Simulation summary

| crystal | method | remark | dissociation energy at 0 K [eV] |
|---|---|---|---|
| the gas-phase dissociation ScF3⁻ → ScF2 + F⁻ | ωB97M-V//ωB97X-D3(BJ) | not checked against measurements | 4.37 |